Calculated properties

At the hybrid DFT (HSE06) level, ScHf2NbO8 (No. 5) shows a calculated widest gap in the density of states around EF of 4.877 eV and a calculated HOMO-LUMO gap of 4.877 eV.